Simulation summary

a-In–Ga–Zn–O with cation ratio In:Ga:Zn = 3:2:1, O atom (bonded to 1 In, 1 Ga and 2 Zn; 3.87 Å from the defect) at interstitial H (charge +1; as a hydroxyl; nearest metals Ga at 2.5 Å, In at 2.6 Å, In at 2.8 Å, In at 3.1 Å and In at 3.3 Å) by r2SCAN (remark: such values missed their lab check; a learned potential made the glass) -> electric quadrupole coupling constant C_Q of the O-17 nucleus -2.45 MHz, η$_Q$ 0.34
sinoite (disilicon dinitride oxide), $\mathrm{Ni_{i}}$ diffusion, path: the lowest for long-range travel along one line, charge 0 by r2SCAN (remark: a rival form or path lies close; not checked against measurements) -> lowest eigenvalue of the saddle-point elastic dipole tensor relative to the orientation-averaged ground state (positive for lattice expansion) 1.5 eV, intermediate principal component of the activation elastic dipole, saddle point minus orientation-averaged ground state (positive if it expands the crystal) 2.7 eV, ΔP$_{max}$, largest principal elastic dipole of the transition state after subtracting the orientation-averaged ground-state dipole (positive for dilatation of the crystal) 5.4 eV
atomic I adsorbed on Co/Si-terminated CoSi(100) precovered with 3.2 Me-amd per nm², 1.56 nm² cell, Me-amd: N,N'-dimethylacetamidinate by rev-vdW-DF2 (remark: this method missed its lab check on clean surfaces; the layer has a lower arrangement that the search missed; the clean surface's cell may differ in width) -> E$_{ads}$ − E$_{ads}$(clean surface), positive if weaker 0.09 eV
non-crystalline In-Ga oxide of metal composition In:Ga = 1:1, O atom (bonded to 1 In and 2 Ga; to 2 In and 2 Ga without the defect; 3.49 Å from the defect) at an O vacancy (charge +2; the missing O was bonded to 1 In and 2 Ga; nearest metals Ga at 1.8 Å, In at 1.9 Å, Ga at 2.9 Å, Ga at 3.2 Å and In at 3.7 Å) by LAK on r2SCAN geometries (remark: such values missed their lab check; a learned potential made the glass) -> electric quadrupole coupling constant C_Q of the O-17 nucleus 5.45 MHz
reaction Cu(hfac)(cod)* → Cu(cyclo[CH2CH2CHCHCH2CHCHCH])(hfac)* + H* on Al-terminated θ-CuAl2(001) precovered with 15.9 Al per nm², 1.83 nm² cell, cod: 1,5-cyclooctadiene, hfac: hexafluoroacetylacetonate by harmonic transition-state theory on r2SCAN+rVV10//rev-vdW-DF2 (remark: the same calculation in rev-vdW-DF2 missed its lab check on clean surfaces' barriers; may be too fast, as any rise to the separated fragments isn't counted) -> reactive sticking coefficient at 300 °C (log10) 0.0
CH3CHOH adsorbed on Rh(111) precovered with 3.0 CH2CHCH2 per nm², 1.01 nm² cell by RPBE//rev-vdW-DF2 (remark: the same calculation in rev-vdW-DF2 missed its lab check on clean surfaces) -> reaction energy to form it from the gases CH$_4$, H$_2$O and H$_2$ 3.19 eV, E$_{ads}$ − E$_{ads}$(clean surface), positive if weaker 0.72 eV
R-type (parallel) bilayer GaSe sliding from the AbbA BccB state to the AbbA CaaC state, 8 GPa pressure applied perpendicular to the layers, first letter is the lowest site, anion sites in capitals by LDA (remark: not checked against measurements) -> cell parameter a (kept at the isolated-layer value) 3.706 Å, electrostatic potential step change (top − bottom, in vacuum) 146.5 mV, switchable 2D sheet polarization (half the size of the change in dipole per area normal to the plane) 0.649 pC/m, potential energy barrier for sliding one layer over the other 87.35 meV per unit cell, E$_{barrier}$/A for interlayer sliding 7.342 meV/Å², maximum interlayer shear stress 1716 MPa
beta-gallium oxide, Mg-Zn pair ($\mathrm{Mg_{Ga}}$–$\mathrm{Zn_{Ga}}$), -1 charge state, spin-1/2, at Ga sites with 4 and 6 O neighbors at average distances of 1.84 and 2.00 Å respectively, near-C1 symmetry by DD-PBE0 on HSE06 geometries -> total net spin on gallium atoms -0.01 electrons, total net spin on magnesium atoms 0.00 electrons, total net spin on oxygen atoms 1.01 electrons, total net spin on zinc atoms 0.00 electrons
α-AlF3(01-12) at its sixfold site, reaction Al(OH)* + F* + H2O(g) → Al(OH)2* + HF(g) at a top Al atom (originally bonded to 6 F), 1.92 nm² cell by HSE06-D3(BJ)//r2SCAN+rVV10 (remark: not checked against measurements) -> energy of reaction for ligand uptake 0.10 eV
CH$_2$-bridged OSG (SiCOH) with CH$_2$ at 25% of the bridging sites (modeled as Si$_{32}$C$_{16}$O$_{48}$H$_{32}$), reaction Si-C + HBr → Si-Br + H-C of one molecule with one Si-C bond, at one 1.87 Å bond picked for a low product, with the attacked Si bonded to 2 O and 2 C, and the leaving C to 2 H and 2 Si at angles of 103°, 114° and 116° to the bond, before the molecule comes by r2SCAN+rVV10 (remark: the glass is a bond-switching model) -> Bader effective charge of the Si being attacked 3.05 e, QTAIM charge of the leaving C atom -1.46 e
aqueous Si-Cl bond breaking on post-halogen-etch Si (Si(SiH$_3$)$_3$-Cl cluster) with HF as the attacking species, 4 extra explicit H2O, [etchant] = 1 M, associative pathway by PBE0-D3(BJ)/SMD//B3LYP-D4 (remark: this method missed its lab check) -> Gibbs free energy barrier at 25 °C (largest rise from the reactants or any preceding minimum) 46.8 kJ/mol, log10 of the Eyring rate constant per bond (s⁻¹) at 25 °C and 1 M etchant 4.6
the product complex of the gas-phase ligand exchange Nb(CH3)3Cl2 + BH3 → NbH(CH3)2Cl2 + BH2CH3, singlet by ωB97X-D3(BJ) -> entropy difference ΔS vs. free reactants (298 K, 1 bar) -167.0 J/(mol K), d(Nb–B) of the additional bond between the reactants 2.25 Å, Mayer bond index of the additional Nb–B bond joining the two reactants 0.64, Nb···H separation in the shorter of the additional bonds joining the reactants 1.96 Å, Nb-H Mayer bond index for the shorter of the additional bonds between the reactant fragments 0.33, length of the longer additional bond between the reactants (Nb-H) 2.12 Å
interstitial O in the subsurface of Ni/Si-terminated NiSi(010), axis convention b < a < c, 10.4 O atoms per nm² (6 per cell), most weakly bound atom in the most stable site within the top 2.15 Å below the surface, other atoms of the layer left on the surface by RPBE on rescaled rev-vdW-DF2 geometries (remark: the same calculation in rev-vdW-DF2 missed its lab check on pure metals; a whole plane shifted sideways, so it may depend on the slab's size; metastable, as a structure with another adatom moved lies lower) -> energy relative to adsorbed O 1.48 eV
InAs (indium arsenide) (F-43m, cubic), [110] compression with full transverse and shear relaxation by PBEsol (remark: not checked against measurements; in r2SCAN an instability sets in before the peak) -> first-peak true compressive stress of the perfect crystal 13.2 GPa, engineering compressive strain at the ideal compressive strength 16.6 %
vertically stacked bilayer of ZrSSe over GaSe (ZrSSe ordered S-Zr-Se from below) in AbbA AcB stacking, site order bottom to top, uppercase = anion, coherently strained layers by LDA (remark: not checked against measurements) -> energy difference from the AbbA BaC stacking order 45.26 meV per unit cell, distance from the top atomic plane of the lower layer to the bottom atomic plane of the upper layer 3.538 Å, change in electrostatic potential from the bottom vacuum to the top vacuum -280.0 mV
short-circuited W(110)/ZrO$_2$(001)/W(110) capacitor with a polar Pca2_1 film, 8 cation planes thick, bcc W strained to fit the film, abrupt single-domain model, polarization counted from cubic fluorite, with 1/2 O removed and 1/2 F added for each outermost cation at its top interface, polarized away from the top interface, planes counted from the interface that the polarization points away from by r2SCAN+rVV10 (remark: not checked against measurements) -> DOS at the Fermi level in cation layer 1 0.089 per eV per cation, DOS at the Fermi level in cation layer 2 0.0037 per eV per cation, DOS at the Fermi level in cation layer 3 0.00022 per eV per cation, DOS at the Fermi level in cation layer 4 2.1e-05 per eV per cation, DOS at the Fermi level in cation layer 5 4.9e-05 per eV per cation, DOS at the Fermi level in cation layer 6 0.00057 per eV per cation
aqueous oxidation of the Si-H bond of SiF$_3$-H by H$_2$O$_2$ with F⁻, multi-step oxidation pathway, 3 extra explicit waters, 1 mol L⁻¹ pre-associated etchant by DLPNO-CCSD(T)/CBS//B3LYP-D4 plus ωB97M-V/SMD solvation (remark: this method missed its lab check) -> free energy of activation ΔG$_{act}$ (25 °C, max. rise from reactants or any prior minimum, even off-path) 81.8 kJ/mol, per-bond log10 TST rate (rate in s⁻¹) for 1 M preassociated etchant at T = 25 °C -1.5
ordered Hf$_{0.5}$Zr$_{0.5}$O$_2$ (P-1, triclinic), Mn interstitial, atomically ordered alloy by DD-RSH-CAM (remark: a lower state may be missing; a charge may not be stable; this method missed its lab check) -> highest stable charge state 4 e
a P vacancy near the interface of Al2O3 on In-terminated InP(001), 7.9 Å into the InP from interface 2, the lower cation-terminated (001) face of InP against Al2O3, at a site bonded to 4 In by HSE06 (remark: one site in one model; this method missed its lab check) -> spacing of the (q/q−1) and (q+1/q) charge transition levels, U_eff = ε(q/q−1) − ε(q+1/q), at q = +2 -0.33 eV, spacing of the (q/q−1) and (q+1/q) charge transition levels, U_eff = ε(q/q−1) − ε(q+1/q), at q = +1 0.98 eV, spacing of the (q/q−1) and (q+1/q) charge transition levels, U_eff = ε(q/q−1) − ε(q+1/q), at q = 0 -0.22 eV
gaseous Rh(iPr-amd)(C2H4), name: (N,N'-diisopropylacetamidinato)(ethylene)rhodium by binary-encounter-Bethe (BEB) theory on G0W0 levels//ωB97X-D3(BJ) (remark: not checked against measurements) -> total EI cross section (50 eV) 40.6 Å², total EI cross section (70 eV) 42.5 Å², total EI cross section (100 eV) 41.2 Å², total EI cross section (200 eV) 32.6 Å², total EI cross section (500 eV) 19.1 Å², total EI cross section (1000 eV) 11.6 Å²
non-crystalline In-Ga oxide of metal composition In:Ga = 2:1, In atom (with a share of the trapped electrons; neighbours O at 2.09, 2.11 and 2.25 Å; nearest metal In at 2.89 Å; 1.64 Å from the defect) at an O vacancy (charge 0; the missing O was bonded to 3 In; nearest metals In at 1.6 Å, In at 1.9 Å, In at 2.3 Å, In at 3.3 Å and In at 3.5 Å) by HSE06 ΔSCF on r2SCAN geometries (remark: not checked against measurements; a learned potential made the glass) -> In 3d core-level shift (CLS) from the mean In binding energy in the pristine film -0.42 eV
reconstructed, F-bearing fluorinated wurtzite ZnO(10-10) after substitution of F for O (3.0 O sites per nm², 2 F per site), surface unit cell of 1.34 nm² by r2SCAN+rVV10 (remark: a rebuilt layer, which a real surface needn't reach) -> Bader charge averaged over added fluorine atoms that each bind 4 Zn and sit over 0.6 Å below one or more of those -0.79 e, average F-Zn bond length for added F bonded to 4 Zn (at least one of them more than 0.6 Å above the F) 2.194 Å
Si$_2$Cl$_6$ adsorbed on the clean Pt(111) surface, coverage 0.94 per nm², reacted: split into SiCl3 (on Pt), SiCl2 (on Pt) and Cl (on Pt), 1 Si-Si and 1 Si-Cl bonds opened by rev-vdW-DF2 (remark: the same calculation in r2SCAN+rVV10 missed its lab check; other products may be lower) -> energy change on reactive adsorption of the gas-phase molecule (negative if exothermic) -3.55 eV
aqueous oxidation of the Si-H bond of Si(OSiH$_3$)$_2$(SiH$_3$)-H (a cluster model of silicon's native oxide) by H$_2$SO$_5$, multi-step oxidation pathway, 3 extra explicit waters, 1 mol L⁻¹ pre-associated etchant by ωB97M-V/SMD//B3LYP-D4 (remark: this method missed its lab check; the change with temperature is unreliable) -> Gibbs free energy barrier at 80 °C (largest rise from the reactants or any preceding minimum) 131.8 kJ/mol, per-bond log10 TST rate (rate in s⁻¹) for 1 M preassociated etchant at T = 80 °C -6.6, Gibbs free energy barrier at 130 °C (largest rise from the reactants or any preceding minimum) 142.4 kJ/mol, per-bond log10 TST rate (rate in s⁻¹) for 1 M preassociated etchant at T = 130 °C -5.5